reaction Rh(acac)(cod)* → Rh(cyclo[CH2CH2CHCHCH2CHCHCH])(acac)* + H* on Rh(111) precovered with 5.1 O per nm², 1.57 nm² cell, acac: acetylacetonate, cod: 1,5-cyclooctadiene; harmonic transition-state theory on optB88-vdW//rev-vdW-DF2 (remark: the same calculation in rev-vdW-DF2 missed its lab check on clean surfaces' barriers; may be too fast, as any rise to the separated fragments isn't counted); log10 of the forward rate constant in s⁻¹ (200 °C) 2.4; log10 of the forward rate constant in s⁻¹ (300 °C) 4.2; log10 of the forward rate constant in s⁻¹ (400 °C) 5.4